amorphous SiO2 with 4.1 OH per nm², band of the bend of OH bonded to Si (the higher in wavenumber of 2 such; one mode per cell) at the reacting site after the step O-H* + SiMe3(OEt) → O-SiMe2(OEt)* + CH4, 1.5 nm² cell
functional: rev-vdW-DF2
remark: such values missed their lab check in r2SCAN+rVV10; one small patch, and a learned potential made the glass; the product may have lower forms
harmonic wavenumber: 1207 cm-1